Simulation summary

[r2SCAN] GeHfZn [I4/mmm]: reflectance at 450 nm = 48 %, reflectance at 550 nm = 49 %, reflectance at 633 nm = 43 %, reflectance at 650 nm = 44 %
[r2SCAN] Cu4Si4YZr2 [Immm]: reflectance at 450 nm = 52 %, reflectance at 550 nm = 50 %, reflectance at 633 nm = 53 %, reflectance at 650 nm = 53 %
[r2SCAN] Al6IrRh5 [Cmmm]: reflectance at 450 nm = 42 %, reflectance at 550 nm = 44 %, reflectance at 633 nm = 47 %, reflectance at 650 nm = 48 %
[r2SCAN] Cu4IrZn [Cmmm]: reflectance at 450 nm = 59 %, reflectance at 550 nm = 62 %, reflectance at 633 nm = 61 %, reflectance at 650 nm = 61 %
[r2SCAN] B4Ca2Co2Ir2Rh [Fmmm]: reflectance at 450 nm = 40 %, reflectance at 550 nm = 45 %, reflectance at 633 nm = 46 %, reflectance at 650 nm = 47 %
[r2SCAN] Be2F8Rb3 [R-3m]: reflectance at 450 nm = 2 %, reflectance at 550 nm = 4 %, reflectance at 633 nm = 4 %, reflectance at 650 nm = 3 %
[r2SCAN] Ti2AlB2 [P4/mbm]: reflectance at 450 nm = 53 %, reflectance at 550 nm = 51 %, reflectance at 633 nm = 52 %, reflectance at 650 nm = 53 %
[r2SCAN] B2GeRh5 [Immm]: reflectance at 450 nm = 55 %, reflectance at 550 nm = 60 %, reflectance at 633 nm = 62 %, reflectance at 650 nm = 63 %
[r2SCAN] EuH5La [I4_1md]: reflectance at 450 nm = 19 %, reflectance at 550 nm = 16 %, reflectance at 633 nm = 18 %, reflectance at 650 nm = 18 %
[r2SCAN] Ag2AlHf2InPd2 [P-4m2]: reflectance at 450 nm = 40 %, reflectance at 550 nm = 40 %, reflectance at 633 nm = 52 %, reflectance at 650 nm = 53 %
[r2SCAN] CuPdSe3 [P2_1/m]: reflectance at 450 nm = 54 %, reflectance at 550 nm = 60 %, reflectance at 633 nm = 59 %, reflectance at 650 nm = 59 %
[r2SCAN] PtGaSn [F-43m]: reflectance at 450 nm = 55 %, reflectance at 550 nm = 48 %, reflectance at 633 nm = 53 %, reflectance at 650 nm = 56 %
[r2SCAN] As2CuLa [P4/nmm]: reflectance at 450 nm = 44 %, reflectance at 550 nm = 39 %, reflectance at 633 nm = 38 %, reflectance at 650 nm = 38 %
[r²SCAN+rVV10] Ge2Se3SiY6 [C2/m]: reflectance at 450 nm = 33 %, reflectance at 550 nm = 33 %, reflectance at 633 nm = 38 %, reflectance at 650 nm = 38 %
[r2SCAN] Ga3Zr4 [P6/mmm]: reflectance at 450 nm = 49 %, reflectance at 550 nm = 57 %, reflectance at 633 nm = 55 %, reflectance at 650 nm = 55 %
[r2SCAN] PdSn6Y2 [Cmmm]: reflectance at 450 nm = 56 %, reflectance at 550 nm = 59 %, reflectance at 633 nm = 63 %, reflectance at 650 nm = 64 %